Crystal  Symmetry  System  Method  Density of states within about 0.4 eV of the Fermi level [states/eV per atom]
NbW3S8 (niobium tungsten sulfide)  Pmm2, no. 25  under uniaxial strain of -1.2% in the [001] direction  DFT (PBE)  0.229